tetragonal SrCuO2, point defect As_O, 1 out of 16 by HSE12s -> density of electronic states g(E) within roughly 0.4 eV on either side of the Fermi level 0.141 states/eV per atom
Ca2Zn7Ga (#115) by hybrid DFT (HSE06) -> density of electronic states g(E) within roughly 0.4 eV on either side of the Fermi level 0.350 states/eV per atom
Sn3Si4C3 (Cm), neutral C-on-Si antisite (next to 4 Si), 30-atom cell by HISS -> density of electronic states g(E) within roughly 0.4 eV on either side of the Fermi level 0.160 states/eV per atom
Hf2ZrN2 (#160), point defect O_N (site 1 of 2), 1 out of 14 by vdW-DF2 -> density of electronic states g(E) within roughly 0.4 eV on either side of the Fermi level 0.596 states/eV per atom
La2AuAl7 (#99), point defect Pb_Al (site 2 of 5), 1 out of 28 by hybrid DFT (HSE06) -> density of electronic states g(E) within roughly 0.4 eV on either side of the Fermi level 0.333 states/eV per atom
Sr3Ga2Al2 (#12) by DFT (r2SCAN) -> density of electronic states g(E) within roughly 0.4 eV on either side of the Fermi level 0.537 states/eV per atom
ordered Ta0.375Nb0.625 (#229) by DFT (LDA) -> density of electronic states g(E) within roughly 0.4 eV on either side of the Fermi level 1.426 states/eV per atom
ScCu5Sn2 (#123) by DFT (r2SCAN) -> density of electronic states g(E) within roughly 0.4 eV on either side of the Fermi level 0.315 states/eV per atom
TaIr7 (#225), neutral point defect C_i, supercell of 32 atoms by DFT (LDA) -> density of electronic states g(E) within roughly 0.4 eV on either side of the Fermi level 0.719 states/eV per atom
ordered SrNiSn0.5Si1.5 (#8) by hybrid DFT (HSE06) -> density of electronic states g(E) within roughly 0.4 eV on either side of the Fermi level 0.329 states/eV per atom
Mg2Ag2BiSb (#74) by DFT-PBEsol -> density of electronic states g(E) within roughly 0.4 eV on either side of the Fermi level 0.204 states/eV per atom, highest phonon frequency at q = 0 for the cell used in the calculation 207.1 1/cm
Zr2AuB2 (#65) by r²SCAN+D3(BJ)-ATM -> density of electronic states g(E) within roughly 0.4 eV on either side of the Fermi level 0.447 states/eV per atom
NbFeRh6 (#123), neutral point defect V_Rh (site 2 of 2), supercell of 32 atoms by DFT (r2SCAN) -> density of electronic states g(E) within roughly 0.4 eV on either side of the Fermi level 0.815 states/eV per atom, spin polarization near the Fermi level 2.42 %, total spin magnetic moment of the cell 16.3 Bohr magnetons, largest on-site spin moment 3.468 Bohr magnetons
MgLa2Cu3Zn4 (#115), neutral point defect Cu_Zn (site 3 of 3), supercell of 30 atoms by hybrid DFT (HSE06) (remark: doubtful: the cells may differ in a second way, such as a distortion that only some of them made, so their differences needn't come from the stated change) -> density of electronic states g(E) within roughly 0.4 eV on either side of the Fermi level 0.581 states/eV per atom
L21 TiCu2Al by DFT (LDA) -> density of electronic states g(E) within roughly 0.4 eV on either side of the Fermi level 0.481 states/eV per atom
Ba3Pd7In2 (#12) by hybrid DFT (HSE06) -> density of electronic states g(E) within roughly 0.4 eV on either side of the Fermi level 0.343 states/eV per atom